| Formula | Space group | Case | Functional | net magnetic moment μ [μB per atom] |
|---|---|---|---|---|
| Ba3NiO4 | R-3c | uniaxial [0001] strain of +2% | DFT-PBEsol | 0.25 |
| InCrGaF6 | C2 | - | PBEsol+SOC | 0.44 |